electron-induced loss of a singly charged bromine cation from gas-phase GeF3Br leaving neutral GeF3 and 2 free electrons; r²SCAN-D4//ωB97X-D3(BJ) (remark: not checked against measurements); thermochemical threshold at 0 K 15.18 eV
dissociative electron ionisation of isolated Nb(OH)2 (products: Nb(OH), OH⁺, 2 e⁻); CCSD(T)//ωB97X-D3(BJ) (remark: not checked against measurements); thermochemical threshold at 0 K 18.61 eV
electron attachment to an isolated MgH(NH2) molecule with dissociation into neutral MgH and the NH2⁻ anion; ωB97M-V//ωB97X-D3(BJ) (remark: not checked against measurements); thermochemical threshold at 0 K 3.01 eV
gas-phase dissociative electron attachment e⁻ + SiMe2(NH2) → SiMe(NH2) + CH3⁻; ωB97M-V//ωB97X-D3(BJ) (remark: not checked against measurements); thermochemical threshold at 0 K 1.91 eV
the gas-phase dissociative electron attachment e⁻ + SnMeF → SnMe + F⁻; CCSD(T)//ωB97X-D3(BJ) (remark: not checked against measurements); thermochemical threshold at 0 K 1.76 eV
the gas-phase dissociative electron attachment e⁻ + NiH(acac) → Ni(acac) + H⁻, acac: acetylacetonato; r²SCAN-D4//ωB97X-D3(BJ) (remark: not checked against measurements); thermochemical threshold at 0 K 1.85 eV
gas-phase dissociative electron attachment e⁻ + 4-MeOC6H4NH2 → C7H8NO⁻ (SMILES COc1ccc([NH])cc1) + H, parent molecule: 4-methoxyaniline; PBE0-D3(BJ)//ωB97X-D3(BJ) (remark: not checked against measurements); thermochemical threshold at 0 K 2.36 eV
electron-impact cracking of AlH(CF3) gas to AlH⁺ + CF3 + 2e⁻; r²SCAN-D4//ωB97X-D3(BJ) (remark: not checked against measurements); thermochemical threshold at 0 K 10.01 eV
gas-phase dissociative ionization e⁻ + pyrrole → C4H4N⁺ (SMILES C1=C[N]C=C1) + H + 2 e⁻; r²SCAN-D4//ωB97X-D3(BJ) (remark: a ground state's spin is unsure); thermochemical threshold at 0 K 13.25 eV
the gas-phase ion-pair formation e⁻ + RhCp(CO)2 → Rh(CO)2⁺ + Cp⁻ + e⁻; B2GP-PLYP-D3(BJ)//ωB97X-D3(BJ) (remark: not checked against measurements; a ground state's spin is unsure); thermochemical threshold at 0 K 10.23 eV
gas-phase dissociative ionization e⁻ + Ir(MeCp) → Ir⁺ + MeCp + 2 e⁻; PBE0-D3(BJ)//ωB97X-D3(BJ) (remark: not checked against measurements; includes a large, rough spin-orbit shift; a ground state's spin is unsure); thermochemical threshold at 0 K 11.70 eV
reaction SiFClBr(g) + e⁻ → SiFCl⁺(g) + Br⁻(g) + e⁻; PBE0-D3(BJ)//ωB97X-D3(BJ) (remark: not checked against measurements); thermochemical threshold at 0 K 8.94 eV
gas-phase dissociative electron attachment e⁻ + Al(EtCp) → Al + EtCp⁻; B2GP-PLYP-D3(BJ)//ωB97X-D3(BJ) (remark: not checked against measurements); thermochemical threshold at 0 K 2.20 eV
gas-phase dissociative electron attachment e⁻ + HfCl4(PMe3) → HfCl3(PMe3) + Cl⁻; ωB97M-V//ωB97X-D3(BJ) (remark: not checked against measurements); thermochemical threshold at 0 K 1.50 eV
gas-phase ion-pair formation e⁻ + W(CO)4(NCMe) → W(CO)4⁻ + MeCN⁺ + e⁻, NCMe: acetonitrile; B2GP-PLYP-D3(BJ)//ωB97X-D3(BJ) (remark: not checked against measurements); thermochemical threshold at 0 K 11.80 eV
electron-induced loss of a singly charged chlorine cation from gas-phase ZrCl(NH2)2 leaving neutral Zr(NH2)2 and 2 free electrons; CCSD(T)//ωB97X-D3(BJ) (remark: not checked against measurements; a ground state's spin is unsure); thermochemical threshold at 0 K 18.37 eV